DFT results

Compound & Space group & System & Theory & Remark & Result \\
\hline
InBrF & C2/m & - & B3LYP & - & calculated smallest direct gap 3.231 eV \\
Na2AgTl3S6 & C2/m & under biaxial strain of +1.5% in the (001) plane & r²SCAN & - & energy relative to the unstrained cell 3.067 meV/atom; mean in-plane stress, positive in tension 1.477 GPa \\
Sc2OsAu & P4/mmm & - & HSE06 & - & calculated band gap 0.00 eV \\
2H-YCuO2 & P63/mmc & -4.5% biaxial strain in the (0001) plane & HSE06 & - & strain normal to the (0001) plane 2.785 % \\
HfTi3Si2C6 & P3m1 & - & PBEsol+DMFT & - & largest lasting moment of a d shell in the paramagnet 0.045 μB; largest instantaneous moment of a d shell 1.468 μB \\
Sr3WO6 & C2/m & +2% biaxial strain in the (010) plane & r²SCAN & - & hole mass (harmonic mean over directions) 2.367 m_e; energy relative to the unstrained cell 7.449 meV/atom; mean in-plane stress, positive in tension 4.042 GPa \\
Ga5Al2As5Sb2 & R3m & [0001] axis strained uniaxially by +4.5% & PBEsol & - & energy relative to the unstrained cell 16.89 meV/atom; uniaxial stress, positive in tension 4.944 GPa \\
PbZnS2 & I-42d & - & PBEsol & doubtful & mean electron mass 0.44 m_e \\
HfSn2 & P6_422 & - & r²SCAN & - & volume 22.2 Å³/atom \\
MgScAlTe4 & I-4 & - & mTASK & - & mean electron mass 0.75 m_e \\
V2Ga3 & P-1 & - & PBEsol & doubtful: it relaxed to a cell whose proportions differ from the given one's by over 8% & volume 14.3 Å³/atom \\
Cu2Cr3SbS8 & R-3m & - & PBEsol & - & elastic constant C13 69.36 GPa; elastic constant C33 180.2 GPa; elastic constant C44 42.62 GPa; largest spin moment on one atom 2.554 μB; Poisson's ratio (Hill average) 0.307; longitudinal speed of sound in a polycrystal 5.806 km/s \\
V2MoSn & Ama2 & +1.5% biaxial strain parallel to (010), zero out-of-plane strain & r²SCAN & - & mean distance to the nearest neighbour 2.568 Å; shortest distance from Sn to its first shell of neighbours 2.777 Å; longest distance from Sn to its first shell of neighbours 2.862 Å \\
CFN & Imm2 & at p = 2 GPa & rVV10 & - & calculated smallest direct gap 5.451 eV \\
Pt2NiAgCo8 & P2/m & - & optB88-vdW & doubtful: it includes the strain energy of another functional's geometry & energy of formation 0.10 eV/atom \\
Ru2Ge & P-62m & - & r²SCAN & - & density 10.67 g/cm³; mean distance to the nearest neighbour 2.423 Å; lattice constant a 6.197 Å; lattice constant c 3.858 Å; mean distance from the Ru site to its first shell of neighbours 2.734 Å \\